DFT results

r²SCAN gives Ti5Pd4Cu (Pmmm) a ΔEf of -0.4 eV per atom.